Calculated properties

[PBE0@PBE] wurtzite cadmium(II) selenide: calculated smallest direct gap = 2.181 eV [experiment: band gap = 1.7 eV (hexagonal)]
[GGA-PBEsol] Co2PtCu (Pmmm, orthorhombic): volume = 12.0 Å³ per atom
[GGA-PBE] Pb5Se3Te2 (C2/m), (100) surface, 19.4 Å film: electron affinity = 4.10 eV
[PW91] ZrTiNi8As4 (Cmmm, orthorhombic) (remark: doubtful: it includes the strain energy of another functional's geometry): energy of mixing from ZrNi4As2 and TiNi4As2 in the P42/mnm structure = -1.606 meV/atom